Simulation summary

GGA-PBEsol run on YB6 [Pm-3m] finished: N(E) within ~0.4 eV of EF = 0.124 states/eV per atom
GGA-PBEsol run on trigonal NbMoCN [P3m1] finished: N(E) within ~0.4 eV of EF = 0.356 states/eV per atom
GGA-PBE run on MgRh6As4 [P-6m2], Fe substituting for Rh (4-fold site), 1 in 18 finished: N(E) within ~0.4 eV of EF = 0.491 states/eV per atom
GGA-PBE run on tetragonal WRuN [P4/nmm], carbon substitutional on nitrogen, 25% C finished: N(E) within ~0.4 eV of EF = 0.657 states/eV per atom
LAK run on cubic Mg [Fm-3m] finished: N(E) within ~0.4 eV of EF = 0.419 states/eV per atom
SCAN run on tetragonal Hf2CN [P4/mmm] finished: N(E) within ~0.4 eV of EF = 0.208 states/eV per atom, HfN–HfC mixing energy (Fm-3m endmembers as reference) = -72.58 meV atom⁻¹
GGA-PBE run on monoclinic Mn3PdTe4 [C2/m], nickel substitutional on manganese (next to 2 Mn and 6 Te), 1 in 12 finished: N(E) within ~0.4 eV of EF = 0.537 states/eV per atom, spin polarisation near the Fermi level = 12.24 %, M_tot per cell = 17.81 μ_B, largest atomic spin magnetic moment = 3.880 μ_B
GGA-PBEsol run on RhO2 [P42/mnm], neutral O interstitial, 24-atom cell finished: N(E) within ~0.4 eV of EF = 0.546 states/eV per atom
r²SCAN run on trigonal HfMoCN [P3], tungsten substitutional on molybdenum (6-fold site), 1 in 9 finished: N(E) within ~0.4 eV of EF = 0.284 states/eV per atom
GGA-PBEsol run on rhombohedral GeSi7 [R3], neutral silicon-site vacancy (site 1 of 3), 32-atom cell finished: N(E) within ~0.4 eV of EF = 0.184 states/eV per atom
rev-vdW-DF2 run on cubic ZrTi3N4 [Pm-3m], neutral zirconium-site vacancy, 32-atom cell finished: N(E) within ~0.4 eV of EF = 0.413 states/eV per atom
LDA run on hexagonal TaMoS2Se2 [P-6m2], iron substitutional on tantalum, 1 in 4 finished: N(E) within ~0.4 eV of EF = 0.256 states/eV per atom
LDA run on Pt [Fm-3m] (remark: doubtful) finished: N(E) within ~0.4 eV of EF = 1.515 states/eV per atom
r²SCAN run on monoclinic Ti2W2Cu [Cm], neutral tungsten-site vacancy (site 2 of 2), 25-atom cell finished: N(E) within ~0.4 eV of EF = 0.971 states/eV per atom
rev-vdW-DF2 run on trigonal Sn2S3Te [P3m1], neutral tellurium-on-tin antisite (next to 6 S), 24-atom cell finished: N(E) within ~0.4 eV of EF = 0.295 states/eV per atom
GGA-PBEsol run on trigonal WSiC2 [P3m1], boron substitutional on silicon (site 1 of 3), 16.7% B finished: N(E) within ~0.4 eV of EF = 0.336 states/eV per atom
GGA-PBEsol run on monoclinic Hf3Zr2N5 [C2/m], neutral hafnium-site vacancy (site 2 of 2), 30-atom cell finished: N(E) within ~0.4 eV of EF = 0.244 states/eV per atom
PBE+D3(BJ) run on In2SbBi [P4mm] finished: N(E) within ~0.4 eV of EF = 0.301 states/eV per atom
GGA-PBEsol run on orthorhombic CoNiSi4 [Pmmn], neutral interstitial nitrogen atom, 24-atom cell finished: N(E) within ~0.4 eV of EF = 0.176 states/eV per atom
LDA run on monoclinic Pd2Pt2SiGe3 [Pm] finished: N(E) within ~0.4 eV of EF = 0.270 states/eV per atom, PdPtGe2–PdPtSi2 mixing energy (Pmc21 endmembers as reference) = 8.005 meV atom⁻¹
vdW-DF-cx run on orthorhombic NbMoSe4 [Pmma] (remark: doubtful) finished: N(E) within ~0.4 eV of EF = 0.496 states/eV per atom
LDA run on Hf2S2SeTe [P3m1] finished: N(E) within ~0.4 eV of EF = 0.194 states/eV per atom
GGA-PBEsol run on rock-salt VO finished: N(E) within ~0.4 eV of EF = 0.649 states/eV per atom, largest atomic spin magnetic moment = 1.812 μ_B
GGA-PBEsol run on orthorhombic Ru3Ir5 [Amm2], neutral ruthenium-site vacancy (site 1 of 3), 32-atom cell finished: N(E) within ~0.4 eV of EF = 0.968 states/eV per atom
r²SCAN run on trigonal Hf3WAl2C2 [P3m1], neutral hafnium-site vacancy (site 2 of 3), 32-atom cell finished: N(E) within ~0.4 eV of EF = 0.434 states/eV per atom
GGA-PBEsol run on CrNbSeS3, sheet finished: N(E) within ~0.4 eV of EF = 0.487 states/eV per atom, spin polarisation near the Fermi level = 19.13 %, largest atomic spin magnetic moment = 2.137 μ_B
r²SCAN+D3(BJ) run on orthorhombic Au2CuSn3 [Cmc21] finished: N(E) within ~0.4 eV of EF = 0.341 states/eV per atom
r²SCAN run on PbSi5Ge6 [P3m1] finished: N(E) within ~0.4 eV of EF = 0.089 states/eV per atom
GGA-PBE run on orthorhombic CoPtSi2 [Pmc21], iron substitutional on cobalt, 1 in 8 finished: N(E) within ~0.4 eV of EF = 0.290 states/eV per atom
rev-vdW-DF2 run on rhombohedral PtBiSb [R3], silicon substitutional on antimony (site 2 of 2), 1 in 8 finished: N(E) within ~0.4 eV of EF = 0.295 states/eV per atom
GGA-PBE run on hexagonal Li11Mg [P-6m2] finished: N(E) within ~0.4 eV of EF = 0.447 states/eV per atom
GGA-PBEsol run on trigonal TaNbTiN3 [P3], neutral tantalum-site vacancy, 36-atom cell finished: N(E) within ~0.4 eV of EF = 0.316 states/eV per atom